| compound | space group | case | functional | remark | result | experimental value |
|---|---|---|---|---|---|---|
| rutile HfO2 | - | (001)-oriented surface, thickness t = 19.4 Å | vdW-DF-cx | - | electron affinity 2.4 eV | HfO2 (phase not stated): electron affinity 2.5 eV |
| orthorhombic CuIn5S4Se4 | Cmm2 | neutral O interstitial defect, 28-atom simulation cell, with respect to the elemental phases | PBE | - | formation energy -0.3 eV | - |
| monoclinic InSb3Te6 | Pm | atomically thin sheet, layer count 1 | PBE+D3(BJ) | - | formation energy -0.1 eV/atom | - |
| zinc-blende CdSe | F-43m | (110) surface, 10.9 Å film | PET-MAD-S 1.6 (machine-learned potential) | - | surface energy 0.4 J/m2 | - |
| monoclinic WIrO4 | P21/c | (001)-oriented surface, thickness t = 10.4 Å | PBE | - | work function 5.1 eV | - |
| trigonal In3GaSe2S2 | P3m1 | neutral missing In atom (site 2 of 3), 32-atom simulation cell, +1.5% equibiaxial strain parallel to (0001) | PBE+D3 | doubtful | net spin moment of the cell 0.005 μB; largest spin moment on one atom 0.000 μB | - |
| Al3GaAs2Sb2 | Pmm2 | - | PBEsol | - | hole mass (harmonic mean over directions) 0.142 m_e; shear modulus (Hill average) 33.81 GPa; Young's modulus (Hill average) 85.66 GPa; highest zone-centre vibration of the computed cell 348.9 cm⁻¹; Poisson's ratio (Hill average) 0.267; Vickers hardness (empirical estimate) 5.106 GPa | - |
| trigonal Al5GaAs6 | P31m | (10-10)-oriented surface, thickness t = 18.2 Å | MACE-MPA-0 (machine-learned potential) | - | surface energy 0.6 J/m2 | - |
| orthorhombic CdHgSeTe | Pmm2 | neutral antisite Te on the Hg sublattice, 32-atom simulation cell, with respect to the elemental phases | PBEsol | - | formation energy 1.9 eV | - |
| trigonal Mg6TeSe5 | P31m | - | r2SCAN+D3(BJ) | - | energy of mixing from MgTe and MgSe in the P63mc structure 7.158 meV/atom | - |
| orthorhombic Zn3SO2 | Cmc21 | (110)-oriented surface, thickness t = 5.1 Å | PBEsol | - | electron affinity 4.2 eV | - |
| rhombohedral HfZrC2 | R-3m | (11-20)-oriented surface, thickness t = 6.6 Å | PET-MAD-S 1.6 (machine-learned potential) | - | surface energy 3.5 J/m2 | - |